{"compound": "amorphous oxide of In and Ga in the atomic ratio 2:1", "system": "Ga atom (bonded to 5 O; 3.78 Å from the defect) at an O vacancy (charge +2; the missing O was bonded to 2 In and 1 Ga; nearest metals Ga at 2.6 Å, In at 2.6 Å, In at 2.8 Å, In at 3.2 Å and In at 3.4 Å)", "method": "r²SCAN", "remark": "not checked against measurements; a learned potential made the glass; includes a lasting rearrangement of the glass; without the cell's charged background, about 0.2 eV higher per unit of positive charge; with the core hole its sign may differ", "initial-state Ga 1s core-level binding energy shift relative to the Ga average in the defect-free film [eV]": -0.07, "initial-state Ga 1s core-level binding energy shift relative to the same atom in the defect-free structure [eV]": 0.08}
{"compound": "Co substituting for Si at the (101) twin boundary in C54 TiSi2", "system": "2.49 solute atoms per nm², with a the shortest axis and c the longest", "method": "LDA", "remark": "the functionals differ on the solute's moment", "local magnetic moment on the Co solute [μ_B]": 0.31}
{"compound": "a free-standing (010) film of 6 cation layers cut from polar orthorhombic (Pca21) Hf0.5Zr0.5O2", "system": "polar axis c, Hf and Zr in alternate planes, 2×1 cell, bare, doped with 2 Gd for Hf and 1 O vacancy per 53 Å² cell, dopants in the outermost cation layer", "method": "one-shot HSE06 on r²SCAN+rVV10 orbitals and geometries", "remark": "not checked against measurements; the k-mesh can miss a band edge; 4f levels left out", "dopant-side surface ionization potential [eV]": 7.07, "IP (far surface) [eV]": 8.85, "EA (surface nearest the dopants) [eV]": 2.26, "EEA at the face opposite the dopant side [eV]": 4.04, "calculated band gap (counting any surface states) [eV]": 4.81}
{"compound": "gaseous Al(CH2Ph)Cl2", "system": "name: (benzyl)dichloroaluminium", "method": "G0W0@ωB97X-D3(BJ)//ωB97X-D3(BJ)", "remark": "not checked against measurements", "EB of occupied level 20 (numbered from the HOMO, degenerate levels grouped) [eV]": 23.7, "EB of occupied level 21 (numbered from the HOMO, degenerate levels grouped) [eV]": 24.4, "EB of occupied level 22 (numbered from the HOMO, degenerate levels grouped) [eV]": 25.0, "EB of occupied level 23 (numbered from the HOMO, degenerate levels grouped) [eV]": 26.7}
{"compound": "Ta_Si substitutional defect at the Σ5 (310)/[001] symmetric tilt GB in fluorite CoSi₂", "system": "1.12 solute atoms per nm²", "method": "PBEsol", "remark": "not checked against measurements; a lower structure may exist", "segregation energy from the same sort of site in bulk CoSi₂ (negative if bound) at the most stable site [eV]": -1.14}
{"compound": "amorphous 1:4:1 indium-gallium-zinc oxide", "system": "O atom (of a hydroxyl; neighbours Ga at 2.01 Å (which has 5 O), Ga at 2.12 Å (6 O), In at 2.26 Å (5 O); H at 0.989 Å; 0.99 Å from the defect) at interstitial H (charge +1; as a hydroxyl; nearest metals Ga at 2.4 Å, Ga at 2.5 Å, Ga at 2.6 Å, Ga at 2.6 Å and In at 2.7 Å), 1 eV broadening, energy scale calibrated to ZnO's measured peak", "method": "LAK with a full core hole on r²SCAN geometries", "remark": "not checked against measurements; a learned potential made the glass", "oxygen K-edge photoabsorption cross section at peak 1 of 3 [Mb]": 1.39, "σ_abs at O K-edge peak 2 of 3 [Mb]": 0.85, "oxygen K-edge X-ray absorption cross section at peak 3 of 3 [Mb]": 0.77}
{"compound": "monoclinic ZrO2", "space_group": "P21/c", "system": "Cu on Zr's site, net spin 1 μB at charge -2 and 0 μB at charge -3", "method": "HISS", "total mass-weighted distortion ΔQ (-2/-3) [amu^½ Å]": 2.37, "maximum atomic displacement between charge states -2 and -3 [Å]": 0.28}
{"compound": "H at an interstitial site of a-InGaSnZnO (In:Ga:Sn:Zn = 2:1:1:2)", "system": "145-atom sample no. 6", "method": "r²SCAN", "remark": "a learned potential made the glass; not checked against measurements; the RPA puts such levels lower in energy; the trap may ionise in a larger cell", "Ec − E(+1/-1), lowest-energy site for each charge state [eV]": -1.08}
{"compound": "Al substituting for Mo at the coincidence interface of tetragonal MoSi2(110) with bcc Ta(110)", "system": "substituting on the most open Mo site, one solute atom per 1.06 nm², matched at 3:7 surface cells, rotated by 24.7°, Ta strained by 1.4% and -3.1%", "method": "r²SCAN", "remark": "not checked against measurements; an idealized interface, with no sites tried inside the Ta", "segregation energy relative to a substitutional site in bulk MoSi₂ (negative = favorable segregation) [eV]": -1.70}
{"compound": "monoclinic HfO₂", "space_group": "P2₁/c", "system": "Si–Li complex (Si_Hf–Liᵢ), charge 0, spin 1/2, about C1 symmetry, nucleus: Hf with 7 O at 2.04 to 2.24 Å, 3.37 Å from the atom with the most spin", "method": "HSE06", "remark": "this charge is never the stable one; the isotropic part lacks core polarization", "¹⁷⁷Hf A-tensor eigenvalue of smallest magnitude [MHz]": 11.9, "¹⁷⁷Hf principal hyperfine coupling constant (middle by magnitude) [MHz]": 12.2, "hafnium-177 hyperfine interaction tensor eigenvalue farthest from zero [MHz]": 14.9}
{"compound": "isolated Pd adatom on H-covered Ru(0001) (1 ML H, fcc sites)", "method": "r²SCAN+rVV10", "adatom–H bond length (shortest) at the lowest-barrier diffusion transition state [Å]": 1.65, "vertical distance above the clean surface's outermost atom at the saddle of the minimum-barrier hop [Å]": 1.18, "q_Bader(TS), lowest-barrier hop [e]": 0.05, "absolute value of the Hirshfeld-projected spin moment on the adatom, easiest-hop TS [μ_B]": 0.00}
{"compound": "wurtzite BeO", "system": "vacancy–H complex (V_Be–Hᵢ), charge -1, Cs symmetry, atom: the defect's H, with 1 O as neighbours", "method": "r²SCAN", "H...O separation to the closest acceptor toward which the O-H bond is directed [Å]": 2.1, "O···O distance to the nearest acceptor that the O–H bond points toward [Å]": 2.82, "angle at H between the donor O and the nearest acceptor (O) that the O-H group faces [°]": 127}
{"compound": "gaseous MoCl(PMe3)", "system": "name: chloro(trimethylphosphine)molybdenum", "method": "binary-encounter-Bethe (BEB) theory on G0W0 levels//ωB97X-D3(BJ)", "remark": "not checked against measurements", "total electron-impact ionization cross section Q_ion(50 eV) [Å²]": 23.8, "total electron-impact ionization cross section Q_ion(70 eV) [Å²]": 24.3, "total electron-impact ionization cross section Q_ion(100 eV) [Å²]": 23.1, "total electron-impact ionization cross section Q_ion(200 eV) [Å²]": 17.7, "total electron-impact ionization cross section Q_ion(500 eV) [Å²]": 10.1, "total electron-impact ionization cross section Q_ion(1000 eV) [Å²]": 6.06}
{"compound": "α-quartz SiO₂", "space_group": "P3₂21", "system": "Zr–vacancy complex (Zr_Si–V_Si), in its lowest form at each charge", "method": "HSE06", "remark": "not checked against measurements", "lowest eigenvalue of the elastic dipole tensor in charge state 0 (positive for lattice expansion) [eV]": -5.9, "second-largest principal component of the elastic dipole tensor for charge state 0 (positive if the defect expands the lattice) [eV]": 2.2, "maximum eigenvalue of the elastic dipole tensor Pij for q = 0 (positive = expansive) [eV]": 4.7}
{"compound": "AlH3(N(CH3)3) adsorbed on Al-terminated Al3Ta(110) precovered with 7.2 CH3 per nm²", "system": "1.4 nm² cell", "method": "rev-vdW-DF2", "remark": "an adsorbed state may be short-lived; the layer has a lower arrangement that the search missed", "adsorbate net charge from Bader charge analysis [e]": -0.24, "ΔΦ_ads [eV]": -1.11, "highest adsorbate normal-mode frequency (harmonic approximation) [1/cm]": 3073}
{"compound": "chlorine-assisted activation H₂* + Cl* → HCl* + H* on Ir(111) precovered with 7.8 Cl per nm²", "system": "1.03 nm² cell", "method": "optB88-vdW//rev-vdW-DF2", "remark": "not checked against measurements; the search may have missed a lower arrangement of the layer", "energy of reaction with all species adsorbed separately [eV]": -0.14}
{"compound": "Na-substituted perovskite KTaO₃ (6 Na on K sites per 8 formula units)", "system": "one quasi-random cell, stress-free, space group P42mc", "method": "DD-PBE0 on r²SCAN+rVV10 geometries", "remark": "not checked against measurements", "calculated band gap [eV]": 4.12}
{"compound": "β-Si₃N₄(0001) surface with 6.0 NH₂/nm² and 6.0 NH/nm²", "system": "reaction N-GaMe2* + N2H4 → N-GaMe(NHNH2)* + CH4 (co-reactant's ligand exchange; following N-H* + GaMe3 → N-GaMe2* + CH4; the grafted Ga is bonded to one N and one NH2 of the surface), 1.50 nm² cell", "method": "transition-state theory on rev-vdW-DF2//r²SCAN+rVV10", "remark": "r2SCAN+rVV10 missed its lab check on barriers", "decadic logarithm of the unimolecular rate constant (s⁻¹) for reaction of the adsorbed complex at 100 °C": -4.8, "decadic logarithm of the unimolecular rate constant (s⁻¹) for reaction of the adsorbed complex at 200 °C": -1.0, "decadic logarithm of the unimolecular rate constant (s⁻¹) for reaction of the adsorbed complex at 300 °C": 1.5, "decadic logarithm of the unimolecular rate constant (s⁻¹) for reaction of the adsorbed complex at 400 °C": 3.2}
{"compound": "bimolecular gas-phase exchange MoOF₄ + TiCl₄ → MoOClF₃ + TiCl₃F", "method": "transition-state theory with Eckart tunneling on PBE0-D3(BJ)//ωB97X-D3(BJ)", "remark": "not checked against measurements; part of the path wasn't followed, so the barrier may be higher", "common logarithm of the high-pressure limiting rate coefficient in cm³ molecule⁻¹ s⁻¹ at 100 °C": -18.1, "common logarithm of the high-pressure limiting rate coefficient in cm³ molecule⁻¹ s⁻¹ at 200 °C": -17.3, "common logarithm of the high-pressure limiting rate coefficient in cm³ molecule⁻¹ s⁻¹ at 300 °C": -16.8, "common logarithm of the high-pressure limiting rate coefficient in cm³ molecule⁻¹ s⁻¹ at 400 °C": -16.4}
{"compound": "amorphous Ga-Zn oxide (Ga:Zn = 5:1)", "system": "O atom (bonded to 3 Ga at 1.81 to 1.94 Å), defect-free, quenched sample 5", "method": "r²SCAN", "remark": "such values missed their lab check; a learned potential made the glass", "electric quadrupole coupling constant C_Q of the O-17 nucleus [MHz]": 5.01, "asymmetry ηQ of the quadrupole coupling tensor": 0.29}
{"compound": "amorphous In-Zn oxide (In:Zn = 2:1)", "system": "O atom (bonded to 4 In; 3.34 Å from the defect) at an O vacancy holding one H (charge -1; as H on metal; the missing O was bonded to 3 In; nearest metals In at 1.7 Å, In at 1.9 Å, In at 2.2 Å, In at 3.3 Å and In at 3.7 Å)", "method": "r²SCAN", "remark": "not checked against measurements; a learned potential made the glass; it may ionize in a larger cell; metals trap two of the electrons, and in HSE06 such forms are almost never as stable as charge +1; without the cell's charged background, about 0.2 eV higher per unit of positive charge; with the core hole its sign may differ", "initial-state O 1s core-level binding energy shift relative to the O average in the defect-free film [eV]": -0.11, "initial-state O 1s core-level binding energy shift relative to the same atom in the defect-free structure [eV]": -0.16}
{"compound": "AlSb (F-43m) with a substitutional tin concentration of 1.1×10²¹ cm⁻³ (6.25% of the aluminum sublattice)", "system": "periodic array of neutral dopants, at the undoped r2SCAN+rVV10 lattice, site symmetry -43m", "method": "r²SCAN", "remark": "not checked against measurements; the moment in the relaxation may come from a coarse k-mesh", "total magnetic moment per dopant [μ_B]": 0.68}
{"compound": "amorphous Si₂N₂O whose surface holds 1.7 NH₂, 3.4 OH and 3.4 NH per square nanometre", "system": "recoil ejection of Si(NH2) from the surface, kick along the outward normal to the group Si(NH2) as a whole, which has 2 Si-O and 1 Si-N bonds to the surface and whose Si lies 2.33 Å below the highest atom, 1.18 nm² cell at 0 K, one trajectory after a recoil of 21.56 eV", "method": "r²SCAN molecular dynamics", "remark": "a learned potential made the glass", "maximum restoring force on Si(NH₂) [eV/Å]": 12.15, "height gain of the Si(NH₂) at peak restoring force [Å]": 0.940, "polar emission angle of Si(NH₂) on clearing the surface [°]": 14, "E_trans,∥(Si(NH₂)) on clearing the surface [eV]": 0.13, "internal kinetic energy E_kin,int of Si(NH₂) on clearing the surface [eV]": 0.28, "Ek(slab) when the Si(NH₂) gets clear of the surface [eV]": 4.42}
{"compound": "short-circuited Re(0001)/Pca2_1-Hf₀.₅Zr₀.₅O₂(001)/Re(0001) heterostructure", "system": "8 cation planes thick, ordered alloy, hcp Re strained to fit the film, abrupt single-domain model, polarization counted from cubic fluorite", "method": "LDA on r²SCAN+rVV10 geometries", "remark": "the same calculation in r2SCAN+rVV10 missed its lab check; the electrode is strained by up to 5.5%; includes any change in the interface's bonding", "ΔφBn on switching P from pointing toward the electrode to pointing away from it [eV]": -0.84}
{"compound": "Mg-Ta co-doped h-BN-like AlN (25% Mg, 12.5% Ta of cation sites), constrained to be planar", "system": "clamped to the wurtzite phase's (0001) plane at -3% biaxial strain, one quasi-random Al30Mg12Ta6N48 cell", "method": "r²SCAN+rVV10", "cell volume divided by the number of cation sites [Å³]": 19.64, "c/a axial ratio": 1.492, "σ∥ (mean in-plane stress, tensile positive) [GPa]": -46.6}
{"compound": "bare Re(0001)", "system": "ordered monolayer of the amine C8H19N (R-NH2 → RNH2*, R = octyl), 3.81 molecules per nm², 1 per cell", "method": "optB88-vdW on rev-vdW-DF2 geometries", "remark": "not checked against measurements; noisy by about 0.05 eV", "work function of the bare surface [eV]": 5.27}
{"compound": "amorphous-phase SnO₂", "system": "one H2O molecule", "method": "r²SCAN+rVV10", "remark": "not checked against measurements; a learned potential made the glass; for the intact gas, which may also react with the glass", "E_sol (most stable site, vs. free gas, < 0 if bound, median of 5 cells) [eV]": -0.74, "solution energy E_sol including ZPE at the lowest-energy site (vs. the free gas, negative = bound, median of 5 cells) [eV]": -0.65}
{"compound": "4H-SiC", "space_group": "P6₃mc", "system": "F–vacancy complex (F_C–V_C), 4H polytype, charge +2, C1 symmetry, atom: the defect's F, with 2 Si as neighbours", "method": "r²SCAN", "maximum eigenvalue of the atom's 3×3 on-site Hessian block (all other atoms frozen) [eV/Å²]": 6.70, "self-force constant along the middle principal axis with the rest of the lattice frozen [eV/Å²]": 5.17, "smallest eigenvalue of the on-site force-constant matrix with all other atoms held fixed [eV/Å²]": 4.15}
{"compound": "InAl₃As₄ (indium aluminum arsenide)", "space_group": "P-43m", "system": "Al-site B (B_Al), an ordered alloy", "method": "r²SCAN with HSE06 band edges", "only stable charge state q [e]": 0.00}
{"compound": "the product complex of the gas-phase ligand exchange MoF5 + SiH(CH3)3 → MoHF4 + SiF(CH3)3", "system": "doublet", "method": "ωB97X-D3(BJ)", "r_Mo–F (bond cleaved in the reaction) [Å]": 2.32, "Mayer bond order for the molybdenum–fluorine bond that undergoes cleavage in the reaction": 0.20, "r_Si–H (bond cleaved in the reaction) [Å]": 3.36, "Mayer bond order for the silicon–hydrogen bond that undergoes cleavage in the reaction": 0.00, "molybdenum–hydrogen distance for the bond that the reaction forms [Å]": 1.66, "Mo–H Mayer BO (bond made in the reaction)": 0.96}
{"compound": "amorphous 1:2:1 indium-gallium-zinc oxide", "system": "In atom (with a share of the trapped electrons; neighbours O at 2.11, 2.22 and 2.59 Å; nearest metal Zn at 2.64 Å; 3.1 Å from the defect) at interstitial H (charge -1; as a hydroxyl; nearest metals In at 2.6 Å, In at 2.6 Å, Ga at 2.7 Å, Ga at 2.8 Å and Ga at 3.0 Å)", "method": "HSE06 on r²SCAN geometries", "remark": "such values missed their lab check, which had only other elements; a learned potential made the glass; metals trap two of the electrons, and in HSE06 such forms are almost never as stable as charge +1; includes a lasting rearrangement of the glass", "¹¹⁵In C_Q [MHz]": -549, "asymmetry ηQ of the quadrupole coupling tensor": 0.71}
{"compound": "gas-phase dissociative ionization e⁻ + SbCl3(NHMe2) → SbCl2(NHMe2) + Cl⁺ + 2 e⁻", "method": "r²SCAN-D4//ωB97X-D3(BJ)", "remark": "not checked against measurements", "thermodynamic energy threshold E_thr at 0 K [eV]": 16.54}